Simulation summary

## HfO2 (space group Pca21), Ti on Hf's site next to interstitial O, charge +2, at a 3-fold site of O, C1 symmetry, atom: the defect's O with the shorter distance to its nearest O, with 1 O, 1 Ti and 2 Hf as neighbours
r²SCAN results
single-atom (Einstein) wavenumber (stiffest axis, with all other atoms held): 694 cm-1
single-atom (Einstein) wavenumber (middle axis, with all other atoms held): 507 cm-1
single-atom (Einstein) wavenumber (softest axis, with all other atoms held): 326 cm-1

## polar orthorhombic (Pca21) Hf0.5Zr0.5O2 with Sr on 6.25% of the cation sites and W on 6.25% of the cation sites, 0 GPa, one Hf14Zr14Sr2W2O64 quasirandom supercell, spatially uniform +P to −P switching, cross-plane oxygen motion through Pbcm
DFT-LDA results
remark: not checked against measurements
switching barrier: 126.7 meV per formula unit
energy of the reversed state relative to the start, with the dopants left in place: 0.9 meV per formula unit
spontaneous polarization (half the charge switched along c): 67.5 μC/cm²

## solid PbF2 (space group Fm-3m), etch reaction PbF2(s) + HBr(g) → PbFBr(g) + HF(g)
rev-vdW-DF2//r²SCAN+rVV10 results
remark: only r2SCAN+rVV10 has a lab check's verdict
overall reaction energy per atom removed: 1.74 eV

## AlCpCl2 adsorbed on Al/Cu-terminated η2-CuAl(001) (axes b < c < a)
detailed balance with unit sticking on r²SCAN+rVV10//rev-vdW-DF2 results
remark: the same calculation in rev-vdW-DF2 missed its lab check on binding energies
log10 of the desorption rate constant in s⁻¹ (200 °C): -6.2
log10 of the desorption rate constant in s⁻¹ (300 °C): -2.2
log10 of the desorption rate constant in s⁻¹ (400 °C): 0.7

## the intermediate in the aqueous cleavage of the Si-N bond of Si(NHSiH3)2(OH)-NHSiH3 (a cluster model of silicon nitride) by acetic acid, 3 further explicit waters, etchant at 1 mol/L, associative path; at this point: adduct
ωB97M-V/SMD//B3LYP-D4 results
Si-N Wiberg bond order (bond to the leaving group): 0.44
intrinsic atomic orbital charge on the central Si: 1.73 e
intrinsic atomic orbital charge on the leaving N: -0.94 e

## perovskite BaTiO3 with 1 La and 1 Na both substituting for Ba per 8 formula units, stress-free monoclinic cell (Cm), most stable ordering examined, a ≤ b ≤ c in pseudocubic notation, constant-strain values for one domain at 0 K
GGA-PBEsol results
remark: the same calculation in r2SCAN+rVV10 missed its lab check; functionals disagree over twofold along one direction; the cell is polar, so this may be a frozen ferroelectric's response
lowest principal static permittivity: 49.7
middle principal static permittivity: 105
highest principal static permittivity: 143

## GaN(10-10) with one fluorine (F) on each top Ga and one H on each top N, in which 2.0 N per nm² are replaced by 3 F each, removal of one surface atom as GaF3(g), A = 0.99 nm² per surface cell
r²SCAN+rVV10 results
remark: not checked against measurements; a rebuilt layer, which a real surface needn't reach; an upper bound
removal energy (at the easiest site found, with any ligands taken from the surface): 2.20 eV

## C (space group Fd-3m), O on C's site next to Sn on C's site, charge -1, spin 1/2, about C1 symmetry, nucleus: Sn with 1 O at 1.84 Å and 7 C at 1.92 to 2.56 Å, part of the defect, 2.52 Å from the atom with the most spin
HSE results
remark: the isotropic part lacks core polarization
isotropic ¹¹⁹Sn hyperfine coupling a: 190 MHz
axial ¹¹⁹Sn hyperfine coupling b (A∥ = a + 2b): -6.54 MHz